- bare W(110) slab, surface W atom (bonded to 10 W, and to Cl and Mo of the adsorbate; level with the adsorbate-free surface's top heavy atom; one of 2 alike) beside reacted MoO2Cl2 (split into ClMoO2 (on W) and Cl (on W)), adsorbed at a surface density of 0.88 × 10¹⁴ per cm²: RPBE ΔSCF on r²SCAN+rVV10 geometries (remark: its lab check passed, but had no case like this; other products may be lower) W 4f7/2 binding energy (referenced to the Fermi level, calibrated to one measured line) 31.15 eV, W 4f7/2 relative binding energy (substrate line set to zero) -0.24 eV